Simulation summary

metallic rhodium (Rh) [#225], He in an interstitial position (Heᵢ), alternative low-energy site, He coordinated by 4 Rh, 1.65 Å from the nearest ideal Rh position by r²SCAN → shortest He-Rh distance 1.87 Å